First-principles data

- TaMoO4 in P-1: HSE06 hybrid DFT largest atom-resolved magnetic moment 1.26 μB, saturation magnetisation μ_0M_s 0.00 T
- KLa2Te3 in Immm: r2SCAN+rVV10 shear modulus μ 23 GPa, modulus of elasticity in tension 58 GPa
- Sr4Th3Sn2As8 in R-3m: HSE06 hybrid DFT calculated minimum direct band gap 0.68 eV
- Pd5Se4 in P42/m: r2SCAN meta-GGA V/N 19.2 Å^3/atom
- Ni2Sn in P4/nmm: r2SCAN meta-GGA E_form -0.09 eV per atom
- Na2BaBi3TcO13 in P-3, (11-20) face: HSE06, as a correction to r2SCAN+rVV10 ionization energy (HSE06) 8.51 eV, electron affinity χ calculated with HSE06 5.83 eV
- PbMgSe2 in R-3m: HSE06 hybrid DFT calculated minimum direct band gap 1.31 eV, calculated band gap including spin-orbit coupling 0.49 eV
- ZrPtIn in P-62c: r2SCAN meta-GGA magnetization M 0.00 Bohr magnetons per atom
- Mg3ZnO4 in Cm, Va_O: r2SCAN, against HSE06's band edges donor ionization energy ΔE_D from the conduction band edge 2.18 eV, trap depth of the deepest defect level, relative to the nearest band edge 2.18 eV
- ZnAl2SiAs4 in Pmn21, (210) face, slab: large: the study of adsorption in HSE06 (starting from r2SCAN's structures) HSE06 ΔE_ads(H) -0.13 eV
- NiSiTe in P213: r2SCAN+rVV10 magnetization M 0.00 Bohr magnetons per atom
- SrCe2O4 in Pnma, neutral Sr vacancy: r2SCAN meta-GGA ΔM_tot per vacancy -2 μB
- Li4CaZn in Cmmm, (110) surface: RPBE (remark: on the LiCa side of (110), with the saddle 0.33 eV below the gas) RPBE activation energy for N2 dissociation from the gas phase 0.00 eV
- Mg2Hg8SeS9 in P-4m2: a fit to the RPA's screening (on r2SCAN's bands) range-separation parameter of the model dielectric function 1.18 Å⁻¹
- AlHf6Ge13O38(AsO4) in P1: r2SCAN meta-GGA V/N 13.7 Å^3/atom
- MgTi8O6 in P2/m, He_i: r2SCAN meta-GGA single-atom helium binding energy in the host -0.69 eV, ΔV_rel(He_i) 3.3 Å^3, total magnetic moment of the cell with one extra He atom relative to the pristine cell 0.00 μB
- Ti3P-type Nb3Si in P42/n, (100) face: r2SCAN meta-GGA surface energy σ 2.56 J/m2
- LiAgAlBS4 in I-4, (211) surface: r2SCAN meta-GGA surface energy σ 0.54 J/m2
- Ge2TeSe in C2/m: r2SCAN+rVV10 shear modulus μ 20 GPa, modulus of elasticity in tension 48 GPa
- RaIn2Te4 in Cccm, carriers: holes: HSE06 with spin-orbit coupling where it matters, at 300 K hole density-of-states effective mass (HSE06) 0.53 m_0
- KLi2P in Pmmn: HSE06 hybrid DFT calculated minimum direct band gap 1.69 eV, ρ_calc 1.61 g/cm3, energy above the lowest-energy combination of other phases -14 meV/atom
- Cu11ZnGa4 in Pmm2: r2SCAN meta-GGA B_0 144 GPa
- Mg32TeSe25S6 in P-6m2, (11-21) face: r2SCAN meta-GGA surface energy σ 0.61 J/m2
- LiPt in P-6m2: DFT (PBEsol) ρ_calc 12.46 g/cm3, energy above the lowest-energy combination of other phases -71 meV/atom, electronic density of states at the Fermi level N(E_F) 0.30 per eV per atom
- Tm6Ni3Zn2 in Imm2: r2SCAN meta-GGA ρ_calc 9.49 g/cm3, energy above the lowest-energy combination of other phases 61 meV/atom, electronic density of states at the Fermi level N(E_F) 0.69 per eV per atom
- NaSc7V7O28(ClO4) in Fmm2: HSE06 hybrid DFT E_form -2.65 eV per atom
- Cr3TiS6 in P-31c: HSE06 hybrid DFT calculated energy gap 1.66 eV
- 4H-InN, start: HSE06: G0W0 from HSE06 minimum direct G0W0 band gap (HSE06 starting point) 0.77 eV, E_g^dir − E_g (HSE06+G0W0) 0.00 eV [measured: InN (wurtzite, P63mc): band gap 0.69 eV (0 K)]
- Ag2ZnBr2Cl2 in F-43m: HSE06 hybrid DFT calculated energy gap 3.00 eV
- HoTe3 in P21: r2SCAN+D4 E_form -0.93 eV per atom
- NaTi2Ta2N5 in C2/m, (31-2) face: DFT (PBEsol) surface energy σ 1.27 J/m2
- Lu15Co16Ni17 in F-43m: r2SCAN meta-GGA magnetization M 0.46 Bohr magnetons per atom